Simulation summary

compound; symmetry; case; experiment; theory; remark; net magnetic moment μ [Bohr magnetons per atom]
Hf5CrIn2; I4/mcm, No. 140; -; -; PBE; -; 0.00
MnZn3; P4/mmm, No. 123; ε_biax = +1.6% in the (001) plane; -; PBEsol; -; 0.00
Ge2VSbTe5; P3m1; +0.5% uniaxial strain along [11-20]; -; LDA; -; 0.23
Co2NiCu; I4/mmm; -; -; PBEsol; -; 0.98
Ba2FeNbO6; P4/mmm, No. 123; -; -; PBE; not the ground state; 0.43
Ni; Fm-3m; -; saturation moment per atom 0.606 μB (extrapolated to 0 K); PBE; doubtful; 0.59
TiCoGe2; P4/mmm, No. 123; -; -; PBE; -; 0.02
Ge2VSbSe5; P3m1, No. 156; -; -; LDA; -; 0.22